Calculated properties

Calculations on Li12Cl9I2Br (space group C2/m) with LAK yield a conduction-band effective mass of 0.47 m₀. With GGA-PBE, we obtain for HfV2Si (space group Fm-3m) (remark: doubtful) a near-Fermi-level density of states (DOS, window half-width ≈ 0.2 eV) of 0.923 states/eV per atom and a mean magnitude of the group velocity on the Fermi surface of 1.948 10⁵ m/s.